DFT results

compound & space group & case & functional & remark & result \\
\hline
Al₄SrSb₂O₁₂ & I4/m & at 300 K & r²SCAN & - & lattice contribution to the thermal conductivity 5.3 W/(m K); lattice thermal conductivity without isotope scattering 5.3 W/(m K); lattice thermal conductivity of a polycrystal with 100 nm grains 3.8 W/(m K); lattice thermal diffusivity 2.1 mm²/s; constant-volume heat capacity 2.56 MJ/(m³ K); anharmonic phonon linewidth as a percentage of phonon frequency (weighted by heat capacity) 1.3 \\
copper(III) oxide (Cu₂O₃) & Fdd2 & - & r²SCAN + spin-orbit coupling & The undoped crystal's own electrons and holes change the coefficient by 10 μV/K or more up to 10¹⁸ per cm³ at 300 K, up to 10²⁰ at 600 K and up to 10²¹ at 900 K, and the second set's often at heavier doping and lower temperature too. Those values, of which some even have their sign reversed, hang on the gap, and on giving electrons and holes the same relaxation time. r2SCAN usually makes a gap too narrow. HSE06 gives these bands a gap of 1.52 eV; The holes are so heavy that they may hop rather than move in bands, which the calculation assumes & conductivity-to-relaxation-time ratio (undoped, a direction, 300 K) 0.0056 ×10¹⁸ per Ω m s; conductivity-to-relaxation-time ratio (undoped, a direction, 600 K) 0.75 ×10¹⁸ per Ω m s; conductivity-to-relaxation-time ratio (undoped, a direction, 900 K) 4.2 ×10¹⁸ per Ω m s; ratio of b-axis electrical conductivity to relaxation time at room temperature without doping 0.0027 ×10¹⁸ per Ω m s; ratio of b-axis electrical conductivity to relaxation time at 600 K without doping 0.36 ×10¹⁸ per Ω m s; ratio of b-axis electrical conductivity to relaxation time at 900 K without doping 2.0 ×10¹⁸ per Ω m s \\